Calculated properties

With B2GP-PLYP-D3(BJ)//ωB97X-D3(BJ), we obtain for the gas-phase ion-pair formation e⁻ + ZrCl4(OMe2) → ZrCl3(OMe2)⁺ + Cl⁻ + e⁻ (remark: not checked against measurements) a thermochemical threshold at 0 K of 7.13 eV.

With r2SCAN, we obtain for the N_i–Sn_Si complex in diamond cubic Si (net charge +1 e) (remark: such values missed their lab check; one k-point can split like atoms by about 0.3 eV; the frozen core may make Si's shifts 10 to 20% too large) an initial-state shift in Si 2p core-electron binding energy (ΔCEBE) from its perfect-crystal value, for a single atom 1.3 Å from the defect center of 1.14 eV, an initial-state shift in Si 2p core-electron binding energy (ΔCEBE) from its perfect-crystal value, for a single atom 1.7 Å from the defect center of 1.23 eV, an average change in silicon 2p binding energy from its perfect-crystal value for 2 atoms 3.1 Å from the defect center (initial-state approximation) of 0.26 eV, an average change in silicon 2p binding energy from its perfect-crystal value for 2 atoms 3.3 Å from the defect center (initial-state approximation) of 0.29 eV, an average change in silicon 2p binding energy from its perfect-crystal value for 2 atoms 3.6 Å from the defect center (initial-state approximation) of 0.20 eV and an initial-state shift in Si 2p core-electron binding energy (ΔCEBE) from its perfect-crystal value, for a single atom 3.7 Å from the defect center of 0.79 eV.

With LDA on rescaled PBEsol geometries, we obtain for the step along [-12-10] (that of faces tilted towards (0001)) on the (10-11) surface of Ru (P63/mmc) (unreconstructed, terrace ending in a close pair of planes, one layer high, from the vicinal (20-23) surface with terraces 10.8 Å wide, lowest-energy edge termination in PBEsol, whose least coordinated atom is Ru with 7 neighbours) (remark: such dipoles came out smaller than the few measured ones) a step-induced dipole moment μ per edge repeat (μ > 0 lowers the work function) of 0.171 D.

Calculations on gaseous SeH(iPr) (name: hydrido(isopropyl)selenium) with CCSD(T)//ωB97X-D3(BJ) (remark: not checked against measurements; the ion is at best metastable) yield an adiabatic electron affinity for forming the anion as weakly bound fragments of -0.26 eV.